Computed values

PBEsol ΔSCF predicts that CaP2SO9 (P21) has a Stokes shift of the Ce³⁺ emission of 0.13 eV.
PBEsol ΔSCF gives Ca2(PF6)2ClF (P-1) (site: Ca2) a Stokes shift of the Ce³⁺ emission of 0.40 eV.